formula & case & method & remark & XPS chemical shift of Al 2p3/2 from the substrate component [eV] & initial-state component of the Al 2p3/2 binding energy shift with respect to the substrate line [eV] & Al 2p3/2 final-state shift vs. the substrate line [eV] \\
\hline
pristine RuAl(110) & surface Al atom (bonded to 6 Ru and 4 Al, and to Ru of the adsorbate; level with the adsorbate-free surface's top heavy atom; one of 2 alike) beside reacted (benzene)(1,3-cyclohexadiene)ruthenium (split into C12H13Ru (on Al and Ru) and H (on Ru)), coverage 1.00 per nm² & r²SCAN ΔSCF on r²SCAN+rVV10 geometries & its lab check passed, but had no case like this; other products may be lower & 0.29 & 0.38 & -0.09 \\
bare α-Al2O3(0001) & surface Al atom (bonded to 3 O, and to C of the adsorbate; 0.5 Å above the adsorbate-free surface's top heavy atom; one of 2 alike) beside reacted InMe3 (split into CH3In (on O) and 2 × CH3 (on Al)), coverage 0.73 per nm² & r²SCAN ΔSCF on r²SCAN+rVV10 geometries & its lab check passed, but had no case like this; other products may be lower & -0.95 & -1.17 & 0.22 \\